Computed values

YScZnIn in F-43m was studied in PBEsol, where its lowest zone-centre optic mode frequency (negative when imaginary) equals 116.9 cm-1.

tetragonal Hf2Pt9In intermetallic in P4/mmm was studied in PBEsol, where its mean atomic volume equals 15.8 Å^3/atom.

Within HSE06, monoclinic Bi3Cs3S3SeTe2 in Cm is found to have a mean atomic volume of 34.6 Å^3/atom.

A neutral Mo vacancy (site 4 of 5) in TaMo10 in C2/m (33-atom cell, Ta-rich) was studied in SG4 (remark: doubtful: it includes the strain energy of another functional's geometry), where its E_form equals 3.70 eV.

monoclinic Hf2Ni2Zn3 intermetallic in C2/m was studied in PET-OMat-S (machine-learned potential), where its bulk modulus equals 122 GPa.

Within HSE06, tetragonal MgAg2Cu intermetallic in I4/mmm is found to have a calculated band gap Eg of 0.00 eV.

Vac_Sr^× (16-fold site) in hexagonal Sr5Al6 intermetallic in P-6m2 (supercell of 33 atoms, under aluminum-rich conditions) was studied in LDA (remark: doubtful: it includes the strain energy of another functional's geometry), where its E_form equals 1.34 eV.

Within LDA, orthorhombic cobalt magnesium silicide Co2MgSi in Immm is found to have a calculated band gap Eg of 0.00 eV.

D03 triiron aluminide was studied in HSE12s, where its density of states within about 0.4 eV of the Fermi energy equals 0.358 states/eV per atom, its spin polarization near EF equals -42.75 % and its max. atomic spin moment ms equals 3.311 Bohr magnetons. Measurements on it find an ordered moment of 2.2 μB (for Fe, Fe site with eight Fe neighbours).

Within MACE-MPA-0 (machine-learned potential), tetragonal Ti4WMn5 intermetallic in P4/mmm is found to have a bulk modulus of 196 GPa.

tetragonal scandium silver telluride ScAgTe2 in P-421m was studied in HSE06, where its formation energy from the elements equals -0.97 eV atom⁻¹.

orthorhombic cobalt ruthenium nickel silicide CoRuNi2Si2 in Pmn21 was studied in vdW-DF-C09 (remark: doubtful), where its formation energy from the elements equals -0.52 eV atom⁻¹.